Computed values

B in place of one Si atom 5.4 Å below the Si-terminated C49-TiSi2(021) surface, axes a < c < b; rev-vdW-DF2 (remark: the real surface would probably be partly covered by its own adatoms); height of B relative to the top atomic plane of the clean surface -5.35 Å; Δr(B) relative to the lattice site 0.29 Å; B–Si NN distance 2.07 Å; AIM atomic charge q_B -1.37 e; largest host-lattice atomic displacement u_max 0.21 Å
Mn–Bi pair (neutral atoms, isolated), lowest state found, referenced to the free atoms; scalar-relativistic r²SCAN (remark: not checked against measurements; lacks spin-orbit coupling, which matters here); pair potential V(r) at r = 1 Å 198.9 eV; pair potential V(r) at r = 1.1 Å 131.6 eV; pair potential V(r) at r = 1.2 Å 87.02 eV; pair potential V(r) at r = 1.3 Å 57.60 eV; pair potential V(r) at r = 1.4 Å 38.13 eV; pair potential V(r) at r = 1.5 Å 24.87 eV
wurtzite gallium nitride, Ge incorporated on the N sublattice, charge +2, spin 3/2, about C3v symmetry, nucleus: Ga with 3 N at 1.90 Å and 1 Ge at 2.39 Å, 2.39 Å from the atom with the most spin, mean of 3 alike; HSE06; C_Q(⁶⁹Ga) 54.5 MHz; asymmetry parameter of the electric-field-gradient (EFG) tensor 0.01; N↑ − N↓ in the atom's Voronoi cell 0.138 electrons; s-orbital spin population in the atom's PAW sphere -0.002 electrons; N_p↑ − N_p↓ in the atom's PAW sphere 0.065 electrons; N_d↑ − N_d↓ in the atom's PAW sphere 0.028 electrons
gas-phase reaction AsH2(OiPr) → AsH + iPrOH; ωB97M-V//PBE0-D3(BJ) (remark: not checked against measurements; the products need a change of spin); one-step activation enthalpy at 298 K 208.4 kJ mol⁻¹; Gibbs free energy of activation at 298 K and 1 bar (one step) 208 kJ mol⁻¹; Gibbs free energy of activation at 500 K and 1 bar (one step) 208 kJ mol⁻¹; Gibbs free energy of activation at 700 K and 1 bar (one step) 208 kJ mol⁻¹